Simulation summary

Within r2SCAN, Hg₅Al₂ [C2/c, no. 15] is found to have a density of 10.80 g/cm³, a mean distance to the nearest neighbour of 2.726 Å, a lattice constant a of 17.27 Å, a lattice constant b of 6.242 Å, a lattice constant c of 6.211 Å and a β of the conventional cell of 103.8 °. Within TM, LaFe₃O₄ [Pm3̄n, no. 223] is found to have a magnetic moment of 1.17 μB/atom. Ca2CN2H2 [P-3m1] was studied in PBEsol, where its formation energy equals -0.77 eV/atom. Within LDA, Sc₄Bi₂PSe [P4/mmm, no. 123] is found to have a volume of 22.1 Å³/atom.